Calculated properties

pristine bixbyite In<sub>2</sub>O<sub>3</sub>(111), etch step *InF + HF(g) → *InF-F + H (on 1 O) (HF splitting its H-F bond; once the site has reacted with 1 HF), 1.78 nm² cell; r2SCAN+rVV10; length of the new indium–fluorine bond in the reaction product: 2.04 Å